{"formula": "Ba4SrCa2", "sg": "No. 166", "xc": "PET-MAD-S 1.6 (machine-learned potential)", "elastic constant C44 [GPa]": 4.41, "Poisson's ratio (Hill average)": 0.304}
{"formula": "hafnium disulphide", "case": "Nb at the Hf position in a sheet, on 1 of 16 sublattice sites", "xc": "PBEsol", "net spin moment of the cell [μB]": 1, "largest spin moment on one atom [μB]": 0.358}
{"formula": "tungsten diarsenide", "sg": "No. 12", "case": "Ir at the W position, on 1 of 12 sublattice sites", "xc": "PBEsol", "substitution energy [eV]": 0.47}
{"formula": "rock-salt ThC", "sg": "Fm-3m", "case": "P substituting for C, 1 in 16", "xc": "HSE06", "substitution energy [eV]": -2.34}
{"formula": "(11-20) LaZnSi surface", "sg": "No. 187", "case": "film thickness 4.2 Å", "xc": "r2SCAN+SOC", "surface energy [J/m²]": 1.28}
{"formula": "Pd2Al", "sg": "No. 139", "xc": "r2SCAN", "lattice constant a [Å]": 2.944, "lattice constant c [Å]": 9.933, "density [g/cm³]": 9.254, "mean distance to the nearest neighbour [Å]": 2.562, "shortest distance between two atoms [Å]": 2.562, "experiment": "Pd2Al (Pnma): density 9.339 g/cm³ (X-ray)"}
{"formula": "In4Se3S", "case": "sheet", "xc": "PBEsol", "remark": "doubtful", "ionization energy [eV]": 6.13}
{"formula": "Zr2N2O", "sg": "I4/mmm", "case": "(100) surface, 10.0 Å film", "xc": "r2SCAN+rVV10", "ionization energy [eV]": 4.83}
{"formula": "GaB3N3P", "sg": "No. 156", "xc": "PBEsol", "hole mass (harmonic mean over directions) [m_e]": 0.355, "shear modulus (Hill average) [GPa]": 163.8, "Young's modulus (Hill average) [GPa]": 398.8, "elastic constant C11 [GPa]": 431.6, "elastic constant C12 [GPa]": 136.5}
{"formula": "D1a WNi4", "xc": "OFR2", "remark": "doubtful: it includes the strain energy of another functional's geometry", "formation energy [eV per atom]": -0.11}
{"formula": "SnMoS2Se2", "sg": "No. 1", "case": "Sb at the S position (site 1 of 4), on 1 of 12 sublattice sites", "xc": "r2SCAN+rVV10", "substitution energy [eV]": 0.54}
{"formula": "(101) Y4ScS4 surface", "sg": "No. 87", "case": "film thickness 9.1 Å", "xc": "LDA", "remark": "doubtful: it includes the strain energy of another functional's geometry", "surface energy [J/m²]": 1.32}
{"formula": "(10-10) ScNi2Sb surface", "sg": "No. 194", "case": "film thickness 3.6 Å", "xc": "r2SCAN+rVV10", "surface energy [J/m²]": 2.15}
{"formula": "Fe4CoNiSn6", "sg": "No. 71", "xc": "PET-OMat-S (machine-learned potential)", "transverse speed of sound in a polycrystal [km/s]": 2.178, "elastic Debye temperature [K]": 278.2}
{"formula": "Hf2Zr2NbS10", "sg": "P-3m1", "case": "neutral Nb interstitial, 45-atom cell, from the pure elements", "xc": "r2SCAN", "remark": "doubtful: it includes the strain energy of another functional's geometry", "formation energy [eV]": 0.35}
{"formula": "ZrRhAs", "sg": "Pnma", "xc": "HSE06", "formation energy [eV per atom]": -1.34}